crystal; space group; functional; static refractive index n(0); high-frequency relative permittivity; index of refraction at 589 nm; zero-frequency electronic birefringence Δn(0); double refraction for 589 nm light; Abbe number
K₂Be(SeO₄)₂·2H₂O; P2₁/c; r²SCAN shifted to the HSE06 gap; 1.56; 2.43; 1.57; 0.009; 0.009; 62